DFT results

amorphous indium gallium zinc oxide with an atomic ratio of In:Ga:Zn = 3:1:1, Ga atom (bonded to 5 O at 1.85 to 2.16 Å), defect-free, melt-quenched sample 2 | r2SCAN with semicore states (remark: such values missed their lab check; a learned potential made the glass) | C_Q(⁷¹Ga): -17.7 MHz
(0001) surface of α-quartz (SiO$_2$) with 9.7 geminal silanol groups per nm², C atom (in C12H31N4W; bonded to N and 3 C; one of 2 alike) of reacted W(NtBu)2(NMe2)2 (turned into C12H31N4W (with H from the slab, on O)), at a coverage of 0.70/nm² | HSE06 ΔSCF on r2SCAN+rVV10 geometries (remark: its lab check passed, but had no case like this; other products may be lower) | C 1s XPS peak position on a binding-energy scale zeroed at the adsorbate-free surface's vacuum level and calibrated with one measured line: 291.38 eV
a-InGaZnO$_4$ obtained at a quenching rate of 270 K ps⁻¹, Zn atom (neighbours O at 1.91, 1.95 and 2.00 Å; H at 1.69 Å; nearest metal Zn at 3.02 Å; 1.69 Å from the defect) at an O vacancy holding one H (charge -1; as H on metal; the missing O was bonded to 2 In and 2 Zn; nearest metals Zn at 1.7 Å, Zn at 1.9 Å, In at 2.7 Å, In at 2.7 Å and Ga at 3.2 Å) | r2SCAN ΔSCF (remark: not checked against measurements; a learned potential made the glass; metals trap two of the electrons, and in HSE06 such forms are almost never as stable as charge +1; includes a lasting rearrangement of the glass; without the cell's charged background, about 0.2 eV higher per unit of positive charge) | ΔBE(Zn 2p) relative to the Zn mean in the defect-free film: 0.08 eV
non-crystalline Ga-Zn oxide of metal composition Ga:Zn = 1:2, O atom (bonded to 1 Ga and 3 Zn; to 1 Ga and 2 Zn without the defect; 3.07 Å from the defect) at an O vacancy (charge +2; the missing O was bonded to 2 Ga and 2 Zn; nearest metals Ga at 2.1 Å, Zn at 2.4 Å, Zn at 2.8 Å, Ga at 3.0 Å and Zn at 3.4 Å) | r²SCAN (remark: not checked against measurements; a learned potential made the glass; includes a lasting rearrangement of the glass; without the cell's charged background, about 0.2 eV higher per unit of positive charge; with the core hole its sign may differ) | initial-state chemical shift of the O 1s binding energy from its mean in the defect-free film: 0.53 eV | initial-state ΔBE(O 1s) vs. the same atom without the defect: 0.70 eV
amorphous HfO2 on amorphous Al2O3, O atom (bonded to 3 Hf at 2.04 to 2.36 Å; 4.7 Å from the defect's centre; 3.3 Å into the amorphous HfO2 from the interface) at an O vacancy (charge 0; 4.1 Å into the amorphous HfO2 from the interface) in a stack | PBEsol ΔSCF on HSE06 geometries (remark: atoms' shifts narrowly missed their lab check; one small model of the interface) | O 1s binding energy shift with respect to the same atom without the defect: -0.06 eV | O 1s core-level shift in the initial-state approximation, with respect to the same atom in the absence of the defect: -0.01 eV | final-state component of the O 1s CLS vs. the same atom in the defect-free cell: -0.05 eV
clean Cu(111) surface, HfCl4 adsorbed on a full inhibitor layer of (dimethylamino)dimethyl(octyl)silane (bound by SiMe2(nOct)(NMe2) → SiC12H28N* + ½ H2; 1.3 per nm²), lateral cell area: 1.48 nm² | transition-state theory on optB88-vdW//r2SCAN+rVV10 (remark: not checked against measurements; with estimated vibrations) | log10 of the molecular desorption rate constant in s⁻¹ at 150 °C: 11.2 | log10 of the molecular desorption rate constant in s⁻¹ at 250 °C: 12.2 | log10 of the molecular desorption rate constant in s⁻¹ at 350 °C: 12.9
rutile cell of 8 TiO$_2$ formula units with 2 Ti replaced with Al and 1 O atom removed, one quasi-random Cm cell relaxed to zero stress and then held at fixed strain, undistorted rutile axes a ≤ b, single domain at 0 K | PBEsol (remark: the same calculation in r2SCAN+rVV10 missed its lab check; undoped rutile TiO2 comes out much too soft) | b-axis large-signal dielectric constant κ for a ±1 MV/cm field swing: 48.2 | induced polarization along b at 1 MV/cm (stiffer sense): 4.13 μC cm⁻² | energy storage density at 1 MV/cm along b, in the stiffer direction: 2.05 J/cm³ | change in polarization on applying 1 MV/cm along the softer of the ±b directions: 4.24 μC cm⁻² | W$_{st}$ (1 MV/cm, E ∥ b, softer sense): 2.12 J/cm³
unmodified HfO$_2$($\bar{1}$11) in the monoclinic phase, ordered monolayer of the alcohol C12H26O (R-OH → RO* + H*, R = dodecyl, H* on a surface anion), molecules packed at 2.29 per nm², 1 to a cell | rev-vdW-DF2 (remark: this kind of calculation missed its lab check; such changes were mostly too negative) | work function shift ΔΦ on coating (vacuum-level step, excluding band bending): -0.63 eV
first intermediate of aqueous Si-N bond cleavage by H2O, assisted by H$_3$PO$_4$, in Si(NHSiH$_3$)(OH)$_2$-NHSiH$_3$ (silicon nitride cluster model), 3 further explicit waters, etchant at 1 mol/L, associative path; at this point: adduct | B3LYP-D4/C-PCM | silicon–nitrogen separation along the bond to the leaving group: 1.983 Å
4H-SiC (P63mc), Ta on Si's site, 4H polytype, quasi-cubic (k) Si site, charge +1, no free-carrier scattering, 1e20 defects/cm³ | HSE06 (partly with r2SCAN force constants) + T-matrix and Boltzmann transport (remark: the same calculation in r2SCAN missed its lab check on dopants that give free carriers; from a small supercell, whose images affect the defect strongly) | mean inverse phonon lifetime at 2 THz from the defect mass difference alone: 3.3 ns⁻¹ | mean inverse phonon lifetime at 3 THz from the defect mass difference alone: 38 ns⁻¹ | mean inverse phonon lifetime at 4 THz from the defect mass difference alone: 540 ns⁻¹ | mean inverse phonon lifetime at 6 THz from the defect mass difference alone: 140 ns⁻¹ | mean inverse phonon lifetime at 8 THz from the defect mass difference alone: 63 ns⁻¹ | mean inverse phonon lifetime at 12 THz from the defect mass difference alone: 68 ns⁻¹
rocksalt-structured AlN with substitutional Sc at a cation fraction of 50%, σ = 0, single SQS configuration, Al$_{24}$Sc$_{24}$N$_{48}$ | r2SCAN+rVV10 (remark: this method missed its lab check) | energy relative to the wurtzite-type (B4) structure: -127.8 meV per formula unit
diamond-cubic Ge (Fd-3m), Li on Ge's site, charge -3, Li relaxed off the site, like an interstitial beside a vacancy, no free-carrier scattering, 1e20 defects/cm³ | PBEsol (partly with r2SCAN force constants) + T-matrix and Boltzmann transport (remark: the same calculation in r2SCAN missed its lab check on dopants that give free carriers; rough, as its electronic state depends on the k-points; the host's gap nearly or wholly closes in this functional; rough, as a distortion around the defect is nearly unstable; the force constants are rough; sensitive to a small gap between the defect's levels) | lattice thermal conductivity at 300 K with defect scattering from the mass difference only: 43.4 W/m·K | κ$_L$ (300 K, defect IFC perturbation only): 17.8 W/m·K